U5BC2 [R-3m] by r²SCAN -> formation energy per atom -0.22 eV per atom
SrSiB2O6 [P1, #1] by r²SCAN -> ρ_calc 3.75 g/cm3, formation energy ΔE_cp relative to the most competing phases 65 meV per atom, E_coh 6.50 eV per atom
EuCO3 [Pnma] by r²SCAN -> max. atomic moment 6.79 μ_B, saturation magnetic polarisation J_s 1.27 T, energy of the lowest non-ferromagnetic order relative to the ferromagnetic state 2 meV per magnetic atom
CsRbBa2Sb2 [Pmn21] by r2SCAN+rVV10 -> ρ_calc 4.44 g/cm3, E_coh 2.95 eV per atom
claudetite II (As2O3) by r2SCAN+D4 -> formation energy per atom -1.27 eV per atom [observed: formation enthalpy = -654.8 kJ/mol (claudetite (monoclinic))]
Na2FeO6P [P-1, #2] by r2SCAN+U -> net magnetic moment μ 0.00 μ_B/atom
LaPt2Al3 [Cmcm] by r²SCAN -> formation energy per atom -1.03 eV per atom
EuSO4·H2O [P1, #1] by r²SCAN (remark: the magnetic order is undecided) -> max. atomic moment 6.79 μ_B, saturation magnetic polarisation J_s 0.76 T, energy of the lowest non-ferromagnetic order relative to the ferromagnetic state 0.0 meV per magnetic atom